First-principles data

Formula	Case	Functional	Remark	Nearest-neighbor distance from the molecule's N to surface Si [Å]	Nearest-neighbor distance from the molecule's Hf to surface F [Å]	Δd_max(Hf–N)/d_0 upon adsorption [%]	Total Bader charge of the adsorbed molecule [e]
amorphous SiO2 with 4.1 F per nm²	tetrakis(ethylmethylamido)hafnium adsorbed, 1.45 nm² cell	r²SCAN+rVV10	one patch of a glass that a learned potential made; the slab has a lower form	1.85	2.23	19	0.13